| compound | system | method | remark | result |
|---|---|---|---|---|
| α-cristobalite SiO2(101) with OSi(CH3)3 and OH surface densities of 2.4 and 2.4 nm⁻², respectively | band of the antisymmetric Si-C stretch of CH3 bonded to Si (mixed with the rock of CH3 bonded to Si; one mode per cell) at the reacting site after the step O-H* + SiMe3(NMe2) → O-SiMe3* + HNMe2, 1.6 nm² surface cell | GGA-PBEsol | one of several forms of this termination; the product may have lower forms | mean length of the stretching bonds 1.869 Å |
| OH-covered monoclinic HfO2(-111) (2.3 terminal OH nm⁻², 2.3 bridging OH nm⁻²) | band of the antisymmetric Hf-O stretch of O bonded to three Hf and Si (one mode per cell) at the reacting site after the step O-H* + SiH3(NSi2H6) → O-SiH3* + disilazane, 1.3 nm² surface cell | GGA-PBEsol | the product may have lower forms | mean length of the stretching bonds 2.202 Å |
| bare Ru(0001) surface | band of the W-F stretch of F bonded to Ru and W (the higher in wavenumber of 2 such; one mode per cell) at the reacting site after the step WF6 → WF5* + F*, 1.0 nm² surface cell | r2SCAN+rVV10 | the product may have lower forms | mean length of the stretching bonds 2.021 Å; Cartesian force constant between the bond's two atoms (along the bond) 7.7 eV/Å²; share of the named motion in the band 63 % |
| Si(001)-2×1 surface without adsorbates | band of the Si-As stretch of AsH2 bonded to Si (mixed with the motion of the slab's own bonds; one mode per cell) at the reacting site after the step AsH3(g) → AsH2* + H* (at the two atoms of one dimer (bare Si and bare Sn)), 2.4 nm² surface cell | rev-vdW-DF2 | the product may have lower forms | mean length of the stretching bonds 2.401 Å |
| a-InGaZnO4 surface at a coverage of 6.9 OH/nm² | band of the Ga-O stretch of OH bonded to Ga and In (one mode per cell) at the reacting site before the step O-GaMe2* + H2O → O-GaMe(OH)* + CH4 (earlier: GaMe3 binds at O-H and loses Me as CH4), 1.2 nm² surface cell | GGA-PBEsol | one small patch, and a learned potential made the glass | mean length of the stretching bonds 1.899 Å |
| half a monolayer of O in threefold-hollow sites on W(110), 2×1 | band of the antisymmetric W-O stretch of O bonded to Si and three W (the lower in wavenumber of 2 such; one mode per cell) at the reacting site after the step SiMe3(NMe2) → SiMe3* + NMe2*, 1.1 nm² surface cell | rev-vdW-DF2 | the product may have lower forms | mean length of the stretching bonds 2.269 Å |
| bare Ge(100), with buckled dimers (p(2×2)) | band of the C-H stretch of CH3 bonded to N (the higher in wavenumber of 2 such; 2 modes per cell) at the reacting site after the step SiMe3(NMe2) → SiMe3* + NMe2*, 1.3 nm² cell | rev-vdW-DF2 | the product may have lower forms | mean length of the stretching bonds 1.108 Å |
| bare Mo(110) surface | band of the Mo-C stretch of C bonded to three Mo, O and W (the lower in wavenumber of 2 such; one mode per cell) at the reacting site after the step W(CO)6 → W(CO)5* + CO*, 1.1 nm² surface cell | r2SCAN+rVV10 | the product may have lower forms | mean length of the stretching bonds 2.279 Å; Cartesian force constant between the bond's two atoms (along the bond) 3.6 eV/Å²; share of the named motion in the band 33 % |
| β-Si3N4(0001) with 6.0 NH2 and 6.0 NH per nm² | band of the antisymmetric N-C stretch of CH3 bonded to N (2 modes per cell) at the reacting site after the step N-H* + SiMe2(NMe2)2 → N-SiMe(NMe2)2* + CH4, 1.5 nm² cell | GGA-PBEsol | the product may have lower forms | mean length of the stretching bonds 1.444 Å |
| NH2/H-terminated AlN(10-10) (one NH2 on each surface Al, one H on each surface N) | band of the Hf-N stretch of NH2 bonded to Hf (mixed with the antisymmetric Al-N stretch of NH bonded to three Al; one mode per cell) at the reacting site before the step N-H* + N-Hf(NH2)3* → (N)2Hf(NH2)2* + NH3 (earlier: HfCl4 binds at N-H and loses Cl as HCl, then NH3 replaces the grafted group's Cl with NH2, releasing HCl (three times)), 0.9 nm² surface cell | r2SCAN+rVV10 | - | mean length of the stretching bonds 2.088 Å; Cartesian force constant between the bond's two atoms (along the bond) 14.2 eV/Å² |
| a-Al2O3 surface at a coverage of 7.2 OH/nm² | band of the Al-O stretch of OH bonded to Al (mixed with the motion of the slab's own bonds; bend of OH bonded to Al; the lower in wavenumber of 2 such; one mode per cell) at the reacting site before the step O-H* + HfCl4 → O-HfCl3* + HCl, 1.1 nm² surface cell | r2SCAN+rVV10 | one small patch, and a learned potential made the glass; other bonds also changed, which the equation doesn't show | mean length of the stretching bonds 1.732 Å; Cartesian force constant between the bond's two atoms (along the bond) 19.5 eV/Å² |
| Ga2O3(010) (β phase, hydroxylated, terminal OH 5.8/nm², bridging OH 5.8/nm²) | band of the Ga-O stretch of OH bonded to Ga (mixed with the antisymmetric Ga-O stretch of OH bonded to two Ga; the 3rd highest in wavenumber of 3 such; 2 modes per cell), 1.4 nm² surface cell | r2SCAN+rVV10 | - | mean length of the stretching bonds 1.900 Å |
| hydroxylated MgO(111), with 13.1 bridging OH per nm² | band of the Si-O stretch of O bonded to three Mg and Si (mixed with the symmetric Mg-O stretch of O bonded to three Mg and Si; one mode per cell) at the reacting site after the step O-H* + SiMe3(NMe2) → O-SiMe3* + HNMe2, 0.9 nm² cell | rev-vdW-DF2 | the product may have lower forms | mean length of the stretching bonds 1.635 Å |
| pristine hexagonal La2O3(0001) | band of the symmetric N-C stretch of CH3 bonded to N (one mode per cell) at the reacting site after the step SiMe3(NMe2) → SiMe3* + NMe2*, 1.2 nm² surface cell | rev-vdW-DF2 | the product may have lower forms | mean length of the stretching bonds 1.455 Å |
| GaN(10-10), with one NH2 on each top Ga and one H on each top N | band of the antisymmetric N-H stretch of weakly hydrogen-bonded NH2 bonded to Ga (one mode per cell) at the reacting site after the step N-H* + HfCl4 → N-HfCl3* + HCl, 1.0 nm² cell | r2SCAN+rVV10 | the product may have lower forms | mean length of the stretching bonds 1.016 Å; Cartesian force constant between the bond's two atoms (along the bond) 40.5 eV/Å²; hydrogen-bond length from H to Cl 2.66 Å |
| Si0.5Ge0.5(100) in which the dimer Si carries OH and the dimer Ge carries H, alternating sides along the row | band of the Si-O stretch of O bonded to Hf and Si (mixed with the symmetric N-C stretch of CH3 bonded to N; Hf-O stretch of O bonded to Hf and Si; one mode per cell) at the reacting site after the step O-H* + Hf(NMe2)4 → O-Hf(NMe2)3* + HNMe2, 1.2 nm² surface cell | r2SCAN+rVV10 | one random arrangement of the alloy; the product may have lower forms | mean length of the stretching bonds 1.617 Å; Cartesian force constant between the bond's two atoms (along the bond) 27.8 eV/Å²; share of the named motion in the band 56 % |